DFT results

When the reaction Al(N(CH3)2)3(g) + Ir(CH2CHCH2)(CO)3(g) → IrAl(s) + 3 CH3NCH2(g) + 3/2 C2H4(g) + 3 CO(g) + H2(g) is calculated with CCSD(T) with measured sublimation enthalpies and rev-vdW-DF2's formation energy of the solid, the ΔHr at 298 K is 3.60 eV.
We ran ωB97M-V with measured sublimation enthalpies and rev-vdW-DF2's formation energy of the solid on the overall reaction Mo(C6H6)2(g) + 4 SiHCl3(g) = MoSi2(s) + 2 C6H6(g) + 2 SiCl4(g) + 4 HCl(g) (remark: this method missed its lab check) and found that its ΔHr at 298 K is -0.52 eV.
When the overall reaction Mo(CH2CHCHCH2)3(g) + 12 O2(g) → Mo(s) + 12 CO2(g) + 9 H2(g) is calculated with ωB97M(2) with measured sublimation enthalpies (remark: the same calculation in ωB97M-V missed its lab check), the ΔHr at 298 K is -51.46 eV.
When the reaction Rh(CH2CHCH2)(CO)2(g) + 6 HCOOH(g) → Rh(s) + 11 CO(g) + 11/2 H2(g) + 3 H2O(g) is calculated with ωB97M-V with measured sublimation enthalpies (remark: this method missed its lab check), the ΔHr at 298 K is 5.57 eV.
When the reaction Ir(CH2CHCHCH2)Cp(g) + 2 HCHO(g) → Ir(s) + 9/2 C2H2(g) + 2 CO(g) + 3 H2(g) is calculated with ωB97M(2) with measured sublimation enthalpies (remark: the same calculation in ωB97M-V missed its lab check), the ΔHr at 298 K is 8.91 eV.
We ran ωB97M(2) with measured sublimation enthalpies on the reaction Ru(acac)2(CO)2(g) + 19/3 O3(g) → Ru(s) + 6 CO2(g) + 6 CO(g) + 7 H2O(g) (acac: acetylacetonate) (remark: the same calculation in ωB97M-V missed its lab check) and found that its ΔHr at 298 K is -48.08 eV.
When the reaction Ni(CH2CHCH2)Cp(g) + 2 SiH3N(CH3)2(g) → NiSi2(s) + 2 CH3NCH2(g) + 4 C2H2(g) + 5 H2(g) is calculated with CCSD(T) with measured sublimation enthalpies and rev-vdW-DF2's formation energy of the solid, the ΔHr at 298 K is 8.57 eV.
We ran CCSD(T) with measured sublimation enthalpies and rev-vdW-DF2's formation energy of the solid on the reaction Ni(tmeda)Cl2(g) + 2 SiH2Cl2(g) → NiSi(s) + tmeda(g) + SiCl2(g) + 4 HCl(g) (tmeda: tetramethylethylenediamine) and found that its ΔHr at 298 K is 3.30 eV.
We ran ωB97M-V with measured sublimation enthalpies and rev-vdW-DF2's formation energy of the solid on the reaction Ni(iPr-dad)2(g) + 3 Al(CH3)3(g) → NiAl3(s) + 6 CH3CCH(g) + 3/2 C2H2(g) + 4 HCN(g) + 14 H2(g) (iPr-dad: 1,4-diisopropyl-1,4-diazabutadiene) (remark: this method missed its lab check) and found that its ΔHr at 298 K is 21.87 eV.
When the reaction 2 RuH2(PF3)4(g) + Si3H8(g) → Ru2Si3(s) + 8 PF3(g) + 6 H2(g) is calculated with ωB97M(2) with measured sublimation enthalpies and rev-vdW-DF2's formation energy of the solid (remark: the same calculation in ωB97M-V missed its lab check), the ΔHr at 298 K is 1.23 eV.
When the reaction CoH(PF3)4(g) + 2 SiH2I2(g) → CoSi(s) + SiI4(g) + 4 PF3(g) + 5/2 H2(g) is calculated with ωB97M(2) with measured sublimation enthalpies and rev-vdW-DF2's formation energy of the solid (remark: the same calculation in ωB97M-V missed its lab check), the ΔHr at 298 K is 2.70 eV.
When the reaction IrH(PF3)4(g) + SiH3CH3(g) → IrSi(s) + 4 PF3(g) + 3/2 H2(g) + CH4(g) is calculated with ωB97M(2) with measured sublimation enthalpies and rev-vdW-DF2's formation energy of the solid (remark: the same calculation in ωB97M-V missed its lab check), the ΔHr at 298 K is 1.37 eV.
We ran CCSD(T) with measured sublimation enthalpies on the reaction of Ta(CH3O)5 vapor with 5 equiv of AlI3 gas yielding solid tantalum, 5 equiv of Al(CH3O)I2 gas and 5/2 equiv of I2 gas and found that its ΔHr at 298 K is 4.77 eV.
We ran CCSD(T) with measured sublimation enthalpies and rev-vdW-DF2's formation energy of the solid on the reaction 2 Ta(CH3)3Cl2(g) + 26/7 [AlH(CH3)2]2(g) → Ta2Al(s) + 17/7 Al(CH3)3(g) + 43/14 Al(CH3)2Cl(g) + 13/14 AlH(CH3)Cl(g) + 13/2 CH4(g) and found that its ΔHr at 298 K is -5.06 eV.
We ran ωB97M(2) with measured sublimation enthalpies and rev-vdW-DF2's formation energy of the solid on the reaction Ta(CH3O)5(g) + 3 Al(CH3)3(g) → Al3Ta(s) + 3/2 CH3OH(g) + 7/2 CO(g) + 9 CH4(g) (remark: the same calculation in ωB97M-V missed its lab check) and found that its ΔHr at 298 K is 1.06 eV.
When the reaction RuF5(gas) + 9/2 SiHCl3(gas) ⟶ RuSi(solid) + 9/4 SiCl4(gas) + 5/4 SiF4(gas) + 9/2 HCl(gas) is calculated with ωB97M(2) with measured sublimation enthalpies and rev-vdW-DF2's formation energy of the solid (remark: the same calculation in ωB97M-V missed its lab check), the ΔHr at 298 K is -9.92 eV.
We ran ωB97M(2) with measured sublimation enthalpies and rev-vdW-DF2's formation energy of the solid on the reaction Ni(PF3)4(g) + Al(C2H5)3(g) → NiAl(s) + 4 PF3(g) + 3 C2H4(g) + 3/2 H2(g) (remark: the same calculation in ωB97M-V missed its lab check) and found that its ΔHr at 298 K is 4.94 eV.
We ran ωB97M-V with measured sublimation enthalpies and rev-vdW-DF2's formation energy of the solid on the reaction WCl5(g) + 9/2 SiH4(g) → WSi2(s) + 5/2 SiCl2(g) + 9 H2(g) (remark: this method missed its lab check) and found that its ΔHr at 298 K is -1.90 eV.
We ran ωB97M-V with measured sublimation enthalpies and rev-vdW-DF2's formation energy of the solid on the reaction 2 [Al(N(CH3)2)3]2(g) + TiI4(g) → TiAl2(s) + 2 Al(N(CH3)2)I2(g) + 10 CH3NCH2(g) + 5 H2(g) (remark: this method missed its lab check) and found that its ΔHr at 298 K is 16.10 eV.
When the reaction 2 Al(CH3CH(CH2)CH3)3(g) + Ni(Me-amd)2(g) → Ni(s) + 2 Al(CH3CH(CH2)CH3)2(Me-amd)(g) + 2 CH3C(CH2)CH3(g) + H2(g) (Me-amd: N,N'-dimethylacetamidinate) is calculated with ωB97M-V with measured sublimation enthalpies (remark: this method missed its lab check), the ΔHr at 298 K is -3.03 eV.
When the reaction Ta(CH3)3Cl2(g) + 5 SiH2I2(g) → TaSi2(s) + 5/2 SiI4(g) + 1/2 SiCl2(g) + 3 H2(g) + 3 CH4(g) + HCl(g) is calculated with CCSD(T) with measured sublimation enthalpies and rev-vdW-DF2's formation energy of the solid, the ΔHr at 298 K is -2.90 eV.
When the reaction 3 Mo(CO)6(g) + 2 Si2Cl6(g) → Mo3Si(s) + 3 SiCl4(g) + 18 CO(g) is calculated with ωB97M-V with measured sublimation enthalpies and rev-vdW-DF2's formation energy of the solid (remark: this method missed its lab check), the ΔHr at 298 K is 4.81 eV.
When the reaction 7 Al(CH3)3(g) + TiF4(g) → Al3Ti(s) + 4 AlF(g) + 21 CH3(g) is calculated with ωB97M(2) with measured sublimation enthalpies and rev-vdW-DF2's formation energy of the solid (remark: the same calculation in ωB97M-V missed its lab check), the ΔHr at 298 K is 40.59 eV.